Simulation summary

reaction Rh(acac)(cod)* → Rh(cod)* + acac* on Rh(211) precovered with 7.9 O per nm², 1.78 nm² cell, acac: acetylacetonate, cod: 1,5-cyclooctadiene
functional: harmonic transition-state theory on optB88-vdW//rev-vdW-DF2
remark: the same calculation in rev-vdW-DF2 missed its lab check on clean surfaces' barriers; the surface itself rearranges; only an estimate, as no saddle converged; may be too fast, as any rise to the separated fragments isn't counted
decadic logarithm of the forward rate coefficient in s⁻¹ at 200 °C: 9.3
decadic logarithm of the forward rate coefficient in s⁻¹ at 300 °C: 10.2
decadic logarithm of the forward rate coefficient in s⁻¹ at 400 °C: 10.8

reaction Ru(Me-amd)2(CO)2* → Ru(Me-amd)2(CO)* + CO* on Ru(0001) precovered with 1.3 Me-amd per nm², 1.59 nm² cell, Me-amd: N,N'-dimethylacetamidinate
functional: harmonic transition-state theory on r2SCAN+rVV10//rev-vdW-DF2
remark: the same calculation in rev-vdW-DF2 missed its lab check on clean surfaces' barriers; the search may have missed a lower arrangement of the layer; may be too fast, as any rise to the separated fragments isn't counted
decadic logarithm of the forward rate coefficient in s⁻¹ at 200 °C: 11.0
decadic logarithm of the forward rate coefficient in s⁻¹ at 300 °C: 11.4
decadic logarithm of the forward rate coefficient in s⁻¹ at 400 °C: 11.7
log10(reaction probability per collision from the gas) at 300 °C, site blocking by the layer ignored: 0.0

the reaction Mo(acac)3* → Mo(CH3C(O)CC(CH3)O)(acac)2* + H* on Mo(110) precovered with 14.3 Zn per nm², 1.75 nm² cell, acac: acetylacetonate
functional: harmonic transition-state theory on optB88-vdW//rev-vdW-DF2
remark: the same calculation in rev-vdW-DF2 missed its lab check on clean surfaces' barriers; may be too fast, as any rise to the separated fragments isn't counted
decadic logarithm of the forward rate coefficient in s⁻¹ at 200 °C: -5.2
decadic logarithm of the forward rate coefficient in s⁻¹ at 300 °C: -2.3
decadic logarithm of the forward rate coefficient in s⁻¹ at 400 °C: -0.3
log10 of the probability of reaction per surface impingement from the gas at 300 °C: -14.4

IrO(cod)* → IrO* + cod* on the Ir(100) surface, cod: 1,5-cyclooctadiene
functional: harmonic transition-state theory on r2SCAN+rVV10//rev-vdW-DF2
remark: the same calculation in rev-vdW-DF2 missed its lab check on barriers; further bonds break past the saddle
decadic logarithm of the forward rate coefficient in s⁻¹ at 200 °C: -12.4
decadic logarithm of the forward rate coefficient in s⁻¹ at 300 °C: -7.8
decadic logarithm of the forward rate coefficient in s⁻¹ at 400 °C: -4.5
log10 of the reverse rate coefficient in s⁻¹ per surface site at 300 °C, for unit coverages of the reacting species: -15.9